DFT results

Within rMS-RPBEl, BaMg2Se3 [Immm] is found to have a volume of 27.3 Å³/atom. Within HSE12s, HfSeTe [P3m1] (+1% biaxial strain in the (0001) plane) is found to have a calculated smallest direct gap of 1.401 eV. intermetallic NiCu3In2 [P-3m1] (biaxially strained by -1.2% in the (10-10) plane) was studied in hybrid DFT (HSE06), where its density of states within about 0.2 eV of the Fermi level equals 0.257 states/eV per atom, its energy relative to the unstrained cell equals 2.999 meV/atom and its mean in-plane stress, positive in tension equals -2.201 GPa. Within DFT (r2SCAN), Pb3Zn2SeSTe3 [Cm] is found to have a volume of 32.2 Å³/atom. Within hybrid DFT (HSE06), Pb3Sn2S3Se2 [R3m] (at 2 GPa) is found to have a calculated smallest direct gap of 0.173 eV. Sc2RuPd [Fm-3m] was studied in DFT-PBEsol, where its density of states within about 0.2 eV of the Fermi level equals 0.372 states/eV per atom, its mean Fermi velocity equals 4.896 10⁵ m/s, its Drude plasma energy (mean over directions) equals 4.254 eV and its resistivity times mean free path, ρλ (mean over directions) equals 16.44 10⁻¹⁶ Ω m². Within hybrid DFT (HSE06), In2AlP2N [Cm] is found to have a mean electron mass of 0.12 m_e. copper indium telluride (CuInTe2) [R3m] was studied in PET-OMAD-S (machine-learned potential) (remark: without LO-TO splitting), where its top optical phonon equals 192 cm-1. hexagonal Li3P [P63/mmc] (pressurized to 3 GPa) was studied in HSE06@PBE, where its calculated band gap equals 1.22 eV. CsNO3 [Pmmn] was studied in DFT (r2SCAN), where its longest distance from N to its first shell of neighbours equals 1.257 Å. Within DFT (r2SCAN), lead magnesium sulfide (Pb3MgS4) [Amm2] is found to have an energy of formation of -0.84 eV/atom. Within LDA+U, MgMnTeO6 [P312] (remark: not the ground state) is found to have a volume of 10.5 Å³/atom. Within optB88-vdW, calcium sulfide (CaS3) [P-421m] is found to have a hole mass (harmonic mean over directions) of 1.254 m_e. Within DFT (r2SCAN), potassium titanium niobium oxide (K2TiNbO6) [Fm-3m] is found to have a volume of 12.4 Å³/atom. cadmium mercury selenide (Cd3Hg2Se5) [R3m] was studied in hybrid DFT (HSE06), where its calculated band gap equals 0.67 eV. InAl2P2As [I-4m2] (under uniaxial strain of -3.6% in the [110] direction, other dimensions fixed) was studied in DFT (r2SCAN), where its calculated smallest direct gap equals 2.038 eV. titanium tungsten vanadium carbide (TiWVC3) [P3m1] (biaxially strained by -1% in the (10-10) plane) was studied in DFT (r2SCAN), where its density of states within about 0.2 eV of the Fermi level equals 0.452 states/eV per atom, its energy relative to the unstrained cell equals 4.212 meV/atom and its mean in-plane stress, positive in tension equals -6.922 GPa. Within DFT (r2SCAN), MgHfIrZn [F-43m] is found to have a density of states within about 0.2 eV of the Fermi level of 0.511 states/eV per atom, a mean Fermi velocity of 5.210 10⁵ m/s, a Drude plasma energy (mean over directions) of 4.831 eV and a resistivity times mean free path, ρλ (mean over directions) of 11.44 10⁻¹⁶ Ω m². YTlSe2 [P63/mmc] was studied in DFT-PBEsol, where its bulk modulus equals 45 GPa. Ga4AlP3As2 [Imm2] was studied in DFT-PBEsol, where its energy of formation equals -0.40 eV/atom. Ba5SrTe2Se4 [C2/m] was studied in DFT-PBEsol (remark: doubtful), where its mean electron mass equals 0.38 m_e. intermetallic CoAuAg2 [R3m] (keeping the PtAuAg2 lattice) was studied in SOGGA, where its density of states within about 0.2 eV of the Fermi level equals 0.827 states/eV per atom, its mean Fermi velocity equals 3.810 10⁵ m/s, its spin polarisation near the Fermi level equals -65.76 % and its largest spin moment on one atom equals 1.846 μB. mercury manganese selenide (HgMnSe2) [R3m] was studied in DFT (r2SCAN) (remark: not the ground state), where its net moment equals 1.25 μB/atom. anatase-type SnO2 [I41/amd] was studied in rigid-ion Morse (force field), where its energy relative to the Pnma structure equals -155.6 meV/atom. RbSrSbCl6 [P312] (on the lattice of RbCaSbCl6) was studied in PET-OMAD-S+D3(BJ) (machine-learned potential) (remark: doubtful: it relaxed to a cell whose proportions differ from the given one's by over 8%; without LO-TO splitting), where its top optical phonon equals 250 cm-1. Within DFT (r2SCAN), intermetallic HfZrV10 [C2/m] (biaxially strained by -1.6% in the (001) plane) is found to have a volume of 14.7 Å³/atom. Within MACE-MPA-0 (machine-learned potential), LaZnGa [Ima2] is found to have an energy of formation of -0.54 eV/atom. cesium indium arsenide (Cs2InAs) [Amm2] was studied in RPA@r2SCAN, where its energy of formation equals -0.42 eV/atom. LaTi2Si2C [P4/mmm] was studied in DFT (LDA), where its lowest optical phonon at the zone centre (negative if imaginary) equals 157.1 cm⁻¹. Within HSE12s, intermetallic ScIn2Al [P4/mmm] (keeping the YIn2Al lattice) (remark: without LO-TO splitting) is found to have a top optical phonon of 207 cm-1. Within DFT (LDA), full-Heusler Co2FeAl is found to have a volume of 10.8 Å³/atom. Within DFT-PBEsol, intermetallic NbMnFe [Imma] is found to have an energy of formation of -0.20 eV/atom.